r2SCAN, against HSE06's band edges gives Cu_i in rhombohedral Ga2O5Zn2 (space group R3m) a deepest defect level measured from the nearest band edge of 1.06 eV.

a hydrogen-like model (on r2SCAN+rVV10's band mass) gives interstitial H in PrSF (space group P4/nmm) (remark: a hydrogen-like estimate; 4f levels left out) a deepest defect level measured from the nearest band edge of 0.03 eV and a donor ionization energy of 0.03 eV.